First-principles data

crystal & space group & system & method & remark & result \\
\hline
trigonal BeCd$_{3}$S$_{6}$Zn$_{2}$ & P3m1 & substitutional bismuth impurity at the cadmium site ($\mathrm{Bi_{Cd}}$) (site 1 of 3), 1 in 9 & r2SCAN meta-GGA & - & net spin moment of the cell 1 μB; largest spin moment on one atom 0.274 μB \\
tetragonal La$_{3}$PTe$_{2}$ & I4/mmm & (110)-oriented surface, 12.7 Å film & DFT (PBEsol) & - & surface energy 0.50 J/m2 \\
rhombohedral ordered AlP$_{0.5}$As$_{0.5}$ & R3m & (11$\bar{2}$0)-oriented surface, 3.9 Å film & DFT (PBEsol) & - & mean distance to the nearest neighbour 2.332 Å; distance between the film's outermost nuclei 2.567 Å; shortest distance between two atoms 2.298 Å \\
trigonal Fe$_{2}$Mn & P$\bar{3}$m1 & (0001)-oriented surface, 4.9 Å film & DFT (PBE) & - & surface energy 2.51 J/m2 \\
Fe$_{3}$Pt & - & film, in (111) orientation,, about 9 Å thick, with Mn for the outermost Fe & DFT (PBE) & - & largest spin moment on one atom 3.511 μB \\
orthorhombic Al$_{2}$CuIr & Cmme & - & r2SCAN meta-GGA & - & density of states within about 0.2 eV of the Fermi level 0.072 states/eV per atom \\
monoclinic S$_{4}$SnZr & P2/m & freestanding sheet, 1 layer & HSE06 hybrid DFT & - & computed smallest direct gap 1.828 eV \\
monoclinic CoGe$_{2}$Ni$_{3}$Si$_{2}$ & Pm & - & DFT (PBE) & - & density of states within about 0.4 eV of the Fermi level 0.356 states/eV per atom \\
tetragonal ordered Mg$_{0.5}$Zn$_{0.5}$O & I4$_{1}$/amd & (001)-oriented surface, 8.5 Å film & PBE0@PBE & - & ionization energy 6.28 eV \\
tetragonal GeO$_{4}$Zr & I$\bar{4}$m2 & (100)-oriented surface, 7.7 Å film & DFT (PBE) & - & mean distance to the nearest neighbour 1.877 Å; distance between the film's outermost nuclei 6.250 Å; shortest distance between two atoms 1.759 Å \\
Zr2CN & R-3m & (10-10) surface, 4.7 Å film & DFT (PBE) & - & density of states within about 0.2 eV of the Fermi level 0.557 states/eV per atom \\
rhombohedral ordered InAl$_{0.5}$Ga$_{0.5}$O$_{3}$ & R3 & neutral antisite gallium on the indium sublattice ($\mathrm{Ga_{In}}$) (site 2 of 2), 40-atom cell, from the pure elements & DFT (PBEsol) & - & formation energy -0.55 eV \\
trigonal ordered Al$_{0.5}$Ga$_{0.5}$As & P3m1 & (11$\bar{2}$0)-oriented surface, 4.0 Å film & HSE06@PBE & - & computed smallest direct gap 2.614 eV \\
NaCl-type BiLu & - & (001)-oriented surface, 12.4 Å film & DFT (PBEsol) & - & density of states within about 0.2 eV of the Fermi level 0.141 states/eV per atom \\
ScTaO4 & Pc & - & DFT-LDA & - & computed widest gap near the Fermi level 2.990 eV; computed gap between filled and empty levels 2.990 eV \\
trigonal ordered Ga$_{0.5}$Al$_{0.5}$N & P3m1 & substitutional zinc impurity at the gallium site ($\mathrm{Zn_{Ga}}$), 1 in 9 & DFT (PBE) & doubtful: the moment doesn't fit the electron count, so bands are partly filled on this k-mesh & net spin moment of the cell 0.779 μB; largest spin moment on one atom 0.104 μB \\